Calculated properties

Crystal  System  Functional  Shortest adsorbate–surface O–W distance [Å]
MeOH adsorbed on W(110), with half a layer of O in threefold hollows (2×1)  molecularly adsorbed at 0.88 per nm²  rev-vdW-DF2  2.27